Crystal, Space group, Case, Method, Remark, O height above the topmost atom of the film [Å], Minimum distance between adsorbed O and its nearest Nb neighbor [Å]
NbP, No. 109, "free-standing (100) slab, 0.67 nm thick,, 4 atomic planes, ordered array of 2.6 O adatoms per nm² on the upper surface", DFT (r2SCAN), "magnetic here, unlike the bulk, perhaps spuriously", 0.86, 2.08